First-principles data

r²SCAN+rVV10 run on monoclinic AgAsBr4 in C2/c finished: mean atoms-in-molecules (AIM) basin volume for Ag = 19.7 Å^3, mean atoms-in-molecules (AIM) basin volume for As = 16.7 Å^3, mean atoms-in-molecules (AIM) basin volume for Br = 32.9 Å^3
r²SCAN run on tetragonal Mg2Ru2Sn in P4/mbm finished: 4d-projected electron count per Ru site in the occupied bands = 7.8, barycentre of the filled part of the Ru 4d band referenced to the Fermi energy = -2.09 eV, 5s-projected electron count per Sn site in the occupied bands = 1.4, barycentre of the filled part of the Sn 5s band referenced to the Fermi energy = -8.12 eV, 5p-projected electron count per Sn site in the occupied bands = 3.0, barycentre of the filled part of the Sn 5p band referenced to the Fermi energy = -3.41 eV